Crystal & Space group & Functional & Result \\
\hline
TaMoN$_{2}$ & P$\bar{3}$m1, trigonal & DFT-PBE & elastic constant C$_{33}$ 764.1 GPa; elastic constant C$_{44}$ 259.8 GPa; Poisson's ratio ν$_{H}$ in the Hill approximation 0.238 \\
Al2NP & R3m & r2SCAN+rVV10 & elastic constant C$_{33}$ 303.9 GPa; elastic constant C$_{44}$ 57.85 GPa \\
Hf$_{3}$SnSe$_{8}$ & P$\bar{3}$m1, trigonal & PBE+D3(BJ) & elastic constant C$_{33}$ 38.36 GPa; elastic constant C$_{44}$ 10.68 GPa; energy of mixing ΔE$_{mix}$ (reference states: SnSe$_{2}$ and HfSe$_{2}$, both in space group P$\bar{3}$m1) 42.68 meV atom⁻¹ \\
Sc$_{2}$VN$_{3}$ & P$\bar{3}$m1, trigonal & DFT (LDA) & elastic constant C$_{33}$ 535.8 GPa; elastic constant C$_{44}$ 209.8 GPa; Poisson's ratio ν$_{H}$ in the Hill approximation 0.212; aggregate compressional wave velocity V$_{P}$ 10.20 km/s; aggregate shear-wave velocity V$_{S}$ 6.169 km/s; elastic-constant Debye temperature T$_{D}$ 948.8 K \\
ZnGeBr$_{6}$ & R3, rhombohedral & PBE+D3(BJ) & elastic constant C$_{33}$ 22.42 GPa; elastic constant C$_{44}$ 4.69 GPa; Poisson's ratio ν$_{H}$ in the Hill approximation 0.271 \\
ZnAlGaSe4 & I-4 & DFT-PBEsol & elastic constant C$_{33}$ 67.54 GPa; elastic constant C$_{44}$ 36.12 GPa; maximum zone-centre vibrational frequency of the computational cell 365.3 cm⁻¹; energy of mixing ΔE$_{mix}$ (reference states: ZnAl$_{2}$Se$_{4}$ and ZnGa$_{2}$Se$_{4}$, both in space group I$\bar{4}$) 1.594 meV atom⁻¹; Poisson's ratio ν$_{H}$ in the Hill approximation 0.247; aggregate compressional wave velocity V$_{P}$ 3.993 km/s \\
Cd$_{4}$Hg$_{2}$S$_{3}$Se$_{3}$ & P3m1, trigonal & DFT-PBE & elastic constant C$_{33}$ 78.19 GPa; elastic constant C$_{44}$ 13.08 GPa; Poisson's ratio ν$_{H}$ in the Hill approximation 0.357 \\
GaAlS$_{3}$ & R3c, rhombohedral & r2SCAN+D4 & elastic constant C$_{33}$ 186.7 GPa; elastic constant C$_{44}$ 38.09 GPa; Poisson's ratio ν$_{H}$ in the Hill approximation 0.302; aggregate compressional wave velocity V$_{P}$ 6.790 km/s; aggregate shear-wave velocity V$_{S}$ 3.618 km/s; elastic-constant Debye temperature T$_{D}$ 463.6 K \\
TaWS3Te & P3m1 & PBE+D3(BJ) & elastic constant C$_{33}$ 77.47 GPa; elastic constant C$_{44}$ 13.33 GPa \\
KNaGa$_{2}$Te$_{4}$ & I422, tetragonal & DFT-PBEsol & elastic constant C$_{33}$ 65.77 GPa; elastic constant C$_{44}$ 11.07 GPa; maximum zone-centre vibrational frequency of the computational cell 223.3 cm⁻¹; Poisson's ratio ν$_{H}$ in the Hill approximation 0.263; aggregate compressional wave velocity V$_{P}$ 2.818 km/s; aggregate shear-wave velocity V$_{S}$ 1.598 km/s \\
AuCuSn$_{2}$ & P$\bar{3}$m1, trigonal & DFT-PBEsol & elastic constant C$_{33}$ 175.2 GPa; elastic constant C$_{44}$ 43.57 GPa \\
InCu$_{3}$O$_{2}$ & R$\bar{3}$m, rhombohedral & DFT-PBEsol & elastic constant C$_{33}$ 87.89 GPa; elastic constant C$_{44}$ 4.44 GPa \\
La$_{6}$In$_{2}$CO & P4/mmm, tetragonal & DFT-PBE & elastic constant C$_{33}$ 119.0 GPa; elastic constant C$_{44}$ 35.76 GPa \\
TiMoAlC & P$\bar{3}$m1, trigonal & DFT-PBEsol & elastic constant C$_{33}$ 311.1 GPa; elastic constant C$_{44}$ 142.8 GPa \\
Ge$_{13}$Si & R3m, rhombohedral & GFN1-xTB (tight binding) & elastic constant C$_{33}$ 124.0 GPa; elastic constant C$_{44}$ 31.45 GPa; Poisson's ratio ν$_{H}$ in the Hill approximation 0.289; empirical Vickers hardness estimate 5.170 GPa \\
Ti$_{4}$CrFe$_{2}$Ni & R3m, rhombohedral & DFT-PBE & elastic constant C$_{33}$ 260.5 GPa; elastic constant C$_{44}$ 84.65 GPa; Poisson's ratio ν$_{H}$ in the Hill approximation 0.320; aggregate compressional wave velocity V$_{P}$ 6.492 km/s; aggregate shear-wave velocity V$_{S}$ 3.342 km/s; elastic-constant Debye temperature T$_{D}$ 470.8 K \\
NaCuCl$_{2}$ & P3m1, trigonal & DFT-PBE & elastic constant C$_{33}$ 48.95 GPa; elastic constant C$_{44}$ 0.46 GPa; Poisson's ratio ν$_{H}$ in the Hill approximation 0.445 \\
ZrTi$_{4}$N$_{5}$ & I4/m, tetragonal & DFT-PBEsol & elastic constant C$_{33}$ 602.5 GPa; elastic constant C$_{44}$ 152.2 GPa \\
InGaSbBi & R3m, rhombohedral & DFT-PBEsol & elastic constant C$_{33}$ 77.98 GPa; elastic constant C$_{44}$ 17.93 GPa \\
LaSiGeTaO$_{8}$ & I$\bar{4}$m2, tetragonal & DFT-PBEsol & elastic constant C$_{33}$ 397.6 GPa; elastic constant C$_{44}$ 65.57 GPa; maximum zone-centre vibrational frequency of the computational cell 1010 cm⁻¹; energy of mixing ΔE$_{mix}$ (reference states: LaSi$_{2}$TaO$_{8}$ and LaGe$_{2}$TaO$_{8}$, both in space group I$\bar{4}$m2) -7.685 meV atom⁻¹; Poisson's ratio ν$_{H}$ in the Hill approximation 0.330; aggregate compressional wave velocity V$_{P}$ 6.833 km/s \\
Li$_{2}$MgBi & P4/mmm, tetragonal & DFT-PBEsol & elastic constant C$_{33}$ 58.48 GPa; elastic constant C$_{44}$ 25.14 GPa; Poisson's ratio ν$_{H}$ in the Hill approximation 0.169; aggregate compressional wave velocity V$_{P}$ 3.829 km/s; aggregate shear-wave velocity V$_{S}$ 2.417 km/s; elastic-constant Debye temperature T$_{D}$ 287.2 K \\
Ba$_{2}$SrSi$_{6}$ & P$\bar{3}$m1, trigonal & DFT-PBEsol & elastic constant C$_{33}$ 71.68 GPa; elastic constant C$_{44}$ 52.14 GPa; Poisson's ratio ν$_{H}$ in the Hill approximation 0.232; aggregate compressional wave velocity V$_{P}$ 5.175 km/s; aggregate shear-wave velocity V$_{S}$ 3.057 km/s; elastic-constant Debye temperature T$_{D}$ 350.2 K \\
ScZnAlO4 & R3m & DFT-PBEsol & elastic constant C$_{33}$ 301.7 GPa; elastic constant C$_{44}$ 62.78 GPa; Poisson's ratio ν$_{H}$ in the Hill approximation 0.331; aggregate compressional wave velocity V$_{P}$ 7.929 km/s; aggregate shear-wave velocity V$_{S}$ 3.984 km/s; elastic-constant Debye temperature T$_{D}$ 602.8 K \\
Sc$_{3}$In$_{2}$N$_{5}$ & I4/mmm, tetragonal & DFT-PBEsol & elastic constant C$_{33}$ 332.7 GPa; elastic constant C$_{44}$ 139.2 GPa; Poisson's ratio ν$_{H}$ in the Hill approximation 0.232; aggregate compressional wave velocity V$_{P}$ 7.775 km/s; aggregate shear-wave velocity V$_{S}$ 4.594 km/s; elastic-constant Debye temperature T$_{D}$ 666.3 K \\
ScCdInO$_{4}$ & R3m, rhombohedral & DFT-PBE & elastic constant C$_{33}$ 216.4 GPa; elastic constant C$_{44}$ 27.72 GPa; Poisson's ratio ν$_{H}$ in the Hill approximation 0.375; aggregate compressional wave velocity V$_{P}$ 5.681 km/s; aggregate shear-wave velocity V$_{S}$ 2.543 km/s; elastic-constant Debye temperature T$_{D}$ 352.4 K \\
MgCdZnO$_{3}$ & P3m1, trigonal & DFT-PBEsol & elastic constant C$_{33}$ 285.1 GPa; elastic constant C$_{44}$ 61.24 GPa \\
Ga2CO & P3m1 & DFT-PBE & elastic constant C$_{33}$ 199.2 GPa; elastic constant C$_{44}$ 60.45 GPa; Poisson's ratio ν$_{H}$ in the Hill approximation 0.303; aggregate compressional wave velocity V$_{P}$ 6.149 km/s; aggregate shear-wave velocity V$_{S}$ 3.268 km/s; elastic-constant Debye temperature T$_{D}$ 464.5 K \\
PtNiAl3 & P3m1 & DFT-PBE & elastic constant C$_{33}$ 293.5 GPa; elastic constant C$_{44}$ 76.86 GPa \\
K$_{4}$SeTe & R$\bar{3}$m, rhombohedral & DFT-PBEsol & elastic constant C$_{33}$ 26.25 GPa; elastic constant C$_{44}$ 8.26 GPa \\
Hf$_{2}$TiC$_{3}$ & I4/mmm, tetragonal & DFT-PBEsol & elastic constant C$_{33}$ 540.9 GPa; elastic constant C$_{44}$ 166.8 GPa; Poisson's ratio ν$_{H}$ in the Hill approximation 0.203; aggregate compressional wave velocity V$_{P}$ 6.844 km/s; aggregate shear-wave velocity V$_{S}$ 4.180 km/s; elastic-constant Debye temperature T$_{D}$ 608.5 K \\
PtCu$_{4}$ & R$\bar{3}$m, rhombohedral & DFT (LDA) & elastic constant C$_{33}$ 337.8 GPa; elastic constant C$_{44}$ 58.85 GPa \\
Lu$_{4}$ScGaAl$_{2}$O$_{12}$ & R3, rhombohedral & DFT-PBEsol & elastic constant C$_{33}$ 238.0 GPa; elastic constant C$_{44}$ 79.39 GPa; maximum zone-centre vibrational frequency of the computational cell 665.6 cm⁻¹ \\